Crystal & Space group & System & Theory & Remark & Result \\
\hline
tetragonal Mg2CoH5 & - & neutral Mg-on-Co antisite (MgCo), 32-atom cell, chemical potentials of the pure elements & PBEsol & - & formation energy 4.11 eV \\
CdZn3S2Te2 & Pm & neutral Te-on-Zn antisite (site 3 of 3), 32-atom cell, from the pure elements & r2SCAN+D3(BJ) & - & formation energy 3.21 eV \\
Ti3TaCoAl5 & P4mm & - & PET-OMat-S (machine-learned potential) & - & lowest optical phonon at the zone centre (negative if imaginary) 65.99 cm⁻¹ \\
VRuRhZn & F-43m & vanadium-site Mo (Mo_{V}), substituted fraction x = 1/8 & PBEsol & - & density of states within about 0.4 eV of the Fermi level 0.668 states/eV per atom \\
Cs4RbCuSb2(10-10) surface & R-3m & 9.1 Å thick & HSE06 & - & ionization potential 1.49 eV \\
HfTiCu(110) surface & P4/nmm & 4.3 Å thick & LDA & - & work function 3.67 eV \\
Cd5Pb3Sn2Se4Te6 & C2 & - & SG4 & doubtful: it includes the strain energy of another functional's geometry & formation energy -0.32 eV/atom \\
ZrIrPtZn(100) surface & I-4m2 & 4.1 Å thick & r²SCAN & - & surface energy 2.04 J/m2 \\
CaPb3Ag4Bi4 & Cm & - & MACE-MPA-0 (machine-learned potential) & - & bulk modulus 38 GPa \\
Ag2Cu3Al8 & Cmmm & - & r2SCAN+SOC & - & density of states within about 0.4 eV of the Fermi level 0.228 states/eV per atom \\
LaO3(001) surface & Cmcm & 6.2 Å thick & HSE06 & doubtful: it includes the strain energy of another functional's geometry & surface energy 0.69 J/m2 \\
Pt2Se3Te & P1 & neutral Pt vacancy (VPt) (next to 3 Se and 3 Te), simulation box of 36 atoms & HSE06+D3(BJ) & - & density of states within about 0.4 eV of the Fermi level 0.189 states/eV per atom \\
Sr2HfPtO6 & C2/m & neutral Pt-on-Sr antisite (PtSr), simulation box of 30 atoms & HSE06 & - & mean outward shift of the defect site's first shell of neighbours -0.267 Å; largest shift of a host atom 0.324 Å \\
La2Ag3Zn4In & P-4m2 & neutral La-on-Zn antisite (site 1 of 3), 30-atom cell & r2SCAN+D4+SOC & - & density of states within about 0.4 eV of the Fermi level 0.629 states/eV per atom \\
Ta3Nb3Mo2 & R-3m & - & HSE06 & - & volume 17.2 Å³/atom \\
1T-PtSe2 & - & Pt-site Al (AlPt), substituted fraction x = 1/9 & rev-vdW-DF2 & - & density of states within about 0.4 eV of the Fermi level 0.250 states/eV per atom \\
NaH2I & P2_1/m & I-site Br (BrI), substituted fraction x = 1/8 & DD-RSH-CAM & - & calculated widest gap near the Fermi level 7.231 eV; calculated gap between filled and empty levels 7.231 eV \\
Ba6Sr2Pd & Fm-3m & (111) surface, 14.4 Å film & r²SCAN & - & work function 2.38 eV \\
Cd6ZnSTe6 & P1 & Cd-site Ga (GaCd) (site 3 of 6), substituted fraction x = 1/12 & r²SCAN & - & substitution energy 1.19 eV \\
Ir3RhAl4 & I4/mmm & - & SG4 & - & density of states within about 0.4 eV of the Fermi level 0.329 states/eV per atom \\
TaNbPd & P4/nmm & neutral Nb-on-Ta antisite (NbTa), 24-atom cell, chemical potentials of the pure elements & HSE06 & doubtful: it includes the strain energy of another functional's geometry & formation energy 0.14 eV \\
SnSiGe2 & Amm2 & neutral Ge-on-Sn antisite (GeSn) (next to 4 Ge), 32-atom cell, chemical potentials of the pure elements & r²SCAN & - & formation energy -0.02 eV \\
NpCl3 & P63/m & (0001) surface, 10.5 Å film & r²SCAN & doubtful: it includes the strain energy of another functional's geometry & surface energy 0.29 J/m2 \\
MgCo4Ga3(11-20) surface & R-3m & 8.1 Å thick & PBEsol & - & surface energy 1.96 J/m2 \\